Simulation summary

crystal, system, theory, remark, result
α-cristobalite SiO₂(101) slab terminated with chlorine at 4.9 atoms/nm², "(dimethylamino)trimethylsilane adsorbed, 1.63 nm² cell, gas at 10 Pa", transition-state theory on r2SCAN+rVV10, not checked against measurements, "log10 θ_eq of the intact molecule at 250 °C, neglecting reactions -9.3"
amorphous Al2O3 with 7.2 OH per nm², "MoCl5 adsorbed on a full inhibitor layer of ethanol (bound by EtOH + OH* → C2H5O* + H2O; 5.4 per nm²), 1.11 nm² cell, gas at 10 Pa", transition-state theory on HSE06-D3(BJ)//r2SCAN+rVV10, not checked against measurements; one patch of a glass that a learned potential made; the slab has a lower form; with estimated vibrations, "log10 θ_eq of the intact molecule at 400 °C, neglecting reactions -8.7"